* Ca3Ga2Ge4O14 [No. 5]: r2SCAN meta-GGA calculated density 4.57 g/cm³, decomposition energy ΔE_d (compound minus competing phases) 31 meV/atom, cohesion energy 5.28 eV/atom
* Sn2SiO6 [No. 15]: r2SCAN meta-GGA calculated density 3.88 g/cm³, decomposition energy ΔE_d (compound minus competing phases) 261 meV/atom, cohesion energy 5.13 eV/atom
* 1T-CrTe2 [P-3m1]: r2SCAN+D3 calculated density 6.61 g/cm³, decomposition energy ΔE_d (compound minus competing phases) 21 meV/atom, DOS at the Fermi level 0.43 per eV per atom
* ordered Fe3Ga0.5Al0.5 [No. 65]: r2SCAN meta-GGA calculated density 7.42 g/cm³, decomposition energy ΔE_d (compound minus competing phases) 7 meV/atom, cohesion energy 4.45 eV/atom, DOS at the Fermi level 0.40 per eV per atom